{"formula": "w-aluminum nitride", "case": "Cd_Al, charge +1, spin 1, about C1 symmetry, nucleus: Al with 4 N at 1.88 to 1.89 Å, 3.81 Å from the atom with the most spin", "xc": "PBEsol on HSE06 geometries", "remark": "rough, as it's sensitive to the k-mesh; the isotropic part lacks core polarization", "isotropic component of the aluminum-27 hyperfine interaction [MHz]": -6.40, "²⁷Al anisotropic hyperfine constant b (A∥ = a + 2b) [MHz]": 0.83}
{"formula": "alpha-Al2O3", "sg": "R-3c", "case": "La on Al's site next to interstitial O, charge -1, spin 1/2, about C1 symmetry, nucleus: Al with 6 O at 1.82 to 2.18 Å, 1.85 Å from the atom with the most spin", "xc": "HSE06 hybrid DFT", "remark": "this charge is never the stable one; the isotropic part lacks core polarization", "isotropic component of the aluminum-27 hyperfine interaction [MHz]": -12.0, "²⁷Al anisotropic hyperfine constant b (A∥ = a + 2b) [MHz]": 0.82}